{"formula": "methylated a-SiO2 slab modeling SiOCH, bearing 2.8 Si-CH3 groups and 1.4 OH groups per nm²", "case": "reaction O-H* + MoCp2H2 → O-MoH2(C5H5)* + CpH (MoCp2H2 = bis(cyclopentadienyl)dihydridomolybdenum), 1.45 nm² slab cell, gas phase at 10 Pa", "xc": "transition-state theory on rev-vdW-DF2//r²SCAN+rVV10", "remark": "not checked against measurements; one patch of a glass that a learned potential made; the slab may have a lower form", "Arrhenius-form activation energy for release of the gaseous product from the surface at 250 °C [eV]": 1.25, "log10 k in s⁻¹ for the product desorption step at 250 °C": 7.1}